First-principles data

jacutingaite HgPt2Se3 | HSE06+D3 | magnetic moment per atom 0.0 μ_B/atom
MgHf2CN2 in P-3m1 | HSE06 | E_form -1.3 eV atom⁻¹
Lu3H2O3F in P3m1 | HSE06 | calculated minimum direct band gap 5.65 eV
CrOF3 in Cm | r²SCAN+U | volume per atom 17 Å³ per atom
FeGaN2 in I-42d | r²SCAN | maximum magnetic moment on an individual atom 3.38 μ_B | net magnetization 0.00 T | energy change from FM to the most stable non-FM ordering -552 meV per magnetic atom
LiCrS2 in Fd-3m | r²SCAN | maximum magnetic moment on an individual atom 2.81 μ_B | net magnetization 0.55 T | energy change from FM to the most stable non-FM ordering 4 meV per magnetic atom; vs experimental value: LiCrS2 (P-3m1): ordered moment 2.26 μB (for Cr, powder neutron diffraction)
K3MnO4 in I-42m | r²SCAN+U | maximum magnetic moment on an individual atom 1.57 μ_B | net magnetization 0.00 T | energy change from FM to the most stable non-FM ordering -1 meV per magnetic atom
ZrBr2 in R3m | HSE06 | calculated electronic band gap 1.1 eV
NaLiNi2F6 in Pc | a study of an altermagnet's splitting in HSE06 (with r²SCAN's k-mesh correction) (remark: from a coarse k-mesh) | mean altermagnetic spin-splitting energy calculated with the HSE06 hybrid functional 0.010 eV
Zr6Ni7Al16 in Fm-3m | r²SCAN | magnetic moment per atom 0.0 μ_B/atom
UCo3NiB in P6/mmm | r²SCAN | theoretical density 11.28 g cm⁻³ | energy relative to competing phases 22 meV per atom | E_coh per atom 5.30 eV atom⁻¹ | electronic density of states at the Fermi level N(E_F) 0.80 per eV per atom
MgCu4As2 in R-3m | r²SCAN | E_form -0.1 eV atom⁻¹
ZrCo4P2 in P4_2/mnm | r²SCAN | bulk modulus B_0 202 GPa
Rb2CoCl5 in P4/mmm | r²SCAN+U+rVV10 | E_form -1.5 eV atom⁻¹
Ca2FeO4 in P31m | r²SCAN+U | volume per atom 12 Å³ per atom
orthorhombic ZnGeN2 in Pna2_1 | HSE06 | magnetic moment per atom 0.0 μ_B/atom
NaLiSe in Pnma | r²SCANh | calculated electronic band gap 3.8 eV
AgBiP2Se6 in R3 | optB86b-vdW | E_form -0.2 eV atom⁻¹
Tl2CdGeTe4 in I-42m | HSE06 | calculated electronic band gap 1.0 eV
CsAu4Sb2 in R-3m | r²SCAN+rVV10 | magnetic moment per atom 0.0 μ_B/atom
thorite (ThSiO4) | r²SCAN | theoretical density 6.65 g cm⁻³ | energy relative to competing phases -20 meV per atom | E_coh per atom 7.26 eV atom⁻¹; vs experimental value: density 6.7 g/cm³ (tetragonal, 298 K)
Cs2TlBiF6 in Fm-3m | an optimally tuned hybrid (PBE-based) | tuned short-range Fock exchange fraction α 60.6 % | WF spread Ω for the orbital used to tune the hybrid 2.22 Å²
CuSnF6 in P-1 | a test of r²SCAN's magnetic order (no splitting calculated) | mean altermagnetic spin-splitting energy calculated with the HSE06 hybrid functional 0.000 eV
CoCrN2 in P-4m2 | r²SCAN | volume per atom 10 Å³ per atom
LaSeCl in Pnma | r²SCAN+rVV10 | magnetic moment per atom 0.0 μ_B/atom
BrF2 in C2 | r²SCAN+rVV10 | E_form -0.8 eV atom⁻¹
V2OF5 in P1 | r²SCAN+rVV10 | theoretical density 3.72 g cm⁻³ | energy relative to competing phases -2 meV per atom | E_coh per atom 5.33 eV atom⁻¹
Rb2HgO2 in I4/mmm, start: r²SCAN | GW (G0W0 from r²SCAN) | calculated electronic band gap 4.4 eV
Ba2Zn3Sn in P6/mmm | r²SCAN | volume per atom 30 Å³ per atom
LuOBr in P4/nmm | r²SCAN+D4 | magnetic moment per atom 0.0 μ_B/atom
WXeBr6 in C2/c, NM calculation | r²SCAN+rVV10 | volume per atom 33 Å³ per atom
MgCo2AlSe4 in I-4 | r²SCAN | magnetic moment per atom 0.0 μ_B/atom